Calculated properties

We ran r²SCAN on r²SCAN+rVV10 geometries on a C atom (bonded to H, O and 2 C) of intact adsorbed AlMe2(OiPr) on dehydrated a-SiO2 (strained, exposed Si sites, 1.4 free OH nm⁻²) (coverage 0.69 per nm²) (remark: one small patch, and a learned potential made the glass; the surface is metastable, as it has a lower form; at best metastable, as a reacted form is lower) and found that its Bader charge of C (ground state) is 0.38 e, its Bader charge of C (with the core hole, counting its charge) is -0.61 e and its adsorbate's gain of Bader electrons with the core hole (which overstates the charge transfer) is 0.11.